Computed values

At the ωB97X-D3(BJ) level, H + ZrCl4 → HCl + ZrCl3 (abstraction, gas phase) shows a Hirshfeld charge on the Zr in the first product of 0.58 e, a H-Cl distance (new bond in the second product) of 1.28 Å and a H-Cl Mayer bond order (new bond in the second product) of 0.99.